[r2SCAN] Ga3AlP2As2 (space group Pm), neutral Li interstitial, 32-atom cell, from the pure elements: energy of formation = 0.74 eV
[r²SCAN+SOC] Y2Pt3PdGa2 (space group P3m1, No. 156), neutral yttrium-site vacancy (next to 6 Ga, 1 Pd and 7 Pt), 32-site supercell, all Δμ = 0 relative to the elemental phases (remark: doubtful: it includes the strain energy of another functional's geometry): energy of formation = 4.70 eV
[PBEsol] BaSb (space group P-62m, No. 189), neutral antimony-site vacancy (site 1 of 2), 36-atom cell, Ba-rich growth conditions (remark: doubtful): energy of formation = -0.60 eV
[PBEsol] Ba2ZrGeO6 (space group Fm-3m, No. 225), neutral copper interstitial defect, 40-site supercell, all Δμ = 0 relative to the elemental phases: energy of formation = 6.68 eV
[r2SCAN] MgScRh4 (space group F-43m, No. 216), neutral hydrogen interstitial defect, 24-site supercell, all Δμ = 0 relative to the elemental phases (remark: doubtful: it includes the strain energy of another functional's geometry): energy of formation = 0.18 eV
[r2SCAN] CaZnSi (space group P63/mmc, No. 194), neutral zinc-site vacancy, 54-site supercell, all Δμ = 0 relative to the elemental phases: energy of formation = 1.51 eV
[PET-OMat-S (machine-learned potential)] KBaCoH6 (space group F-43m, No. 216), neutral hydrogen-site vacancy, 36-site supercell, all Δμ = 0 relative to the elemental phases: energy of formation = 1.26 eV
[PBEsol] Ti8Ta2C5 (space group P-1, No. 2), neutral titanium-site vacancy (site 2 of 4), 30-site supercell, all Δμ = 0 relative to the elemental phases: energy of formation = 4.82 eV